Mg2AsCl (No. 160), uniaxial strain ε = +2.25% along [0001] / TASK / calculated minimum vertical band gap: 1.972 eV